Simulation summary

Ga3Co2Mn [P4/mmm] | DFT (PBEsol) | lowest optical-branch frequency at the BZ center (negative for an imaginary mode) 115.9 cm-1
TlBa2PCl2 [P-6m2] | rev-vdW-DF2 | lowest optical-branch frequency at the BZ center (negative for an imaginary mode) 23.88 cm-1
Pr2SeH4 [R-3m] | MACE-MPA-0 (machine-learned potential) | lowest optical-branch frequency at the BZ center (negative for an imaginary mode) 80.55 cm-1
beta-KrF2 [P42/mnm] | HSE06+D3 | lowest optical-branch frequency at the BZ center (negative for an imaginary mode) 40.79 cm-1
Ga2Zn3Ni3 [Pmmm] | DFT (PBEsol) | lowest optical-branch frequency at the BZ center (negative for an imaginary mode) 104.2 cm-1
NbInF3 [Pm-3m] | PET-MAD-S 1.6 (machine-learned potential) | lowest optical-branch frequency at the BZ center (negative for an imaginary mode) -50.23 cm-1
ordered MnNi2Si0.5Ge0.5 [P4/mmm] | SevenNet-0 (machine-learned potential) | lowest optical-branch frequency at the BZ center (negative for an imaginary mode) 105.1 cm-1
Cr2MoGe [Ama2] | MACE-MPA-0 (machine-learned potential) | lowest optical-branch frequency at the BZ center (negative for an imaginary mode) 99.29 cm-1
SiClF3 [Cmc2_1], under an applied pressure of 4 GPa | HSE06+D3 | lowest optical-branch frequency at the BZ center (negative for an imaginary mode) 15.54 cm-1
AlSc4YN6 [P2/m] | PET-MAD-S 1.6 (machine-learned potential) | lowest optical-branch frequency at the BZ center (negative for an imaginary mode) -51.36 cm-1
ordered Ba0.5Sr0.5TlI3 [R3] | PET-MAD-S 1.6+D3(BJ) (machine-learned potential) | lowest optical-branch frequency at the BZ center (negative for an imaginary mode) 18.28 cm-1
PtLaIn2 [Cmcm] | HSE06 hybrid DFT | lowest optical-branch frequency at the BZ center (negative for an imaginary mode) 67.81 cm-1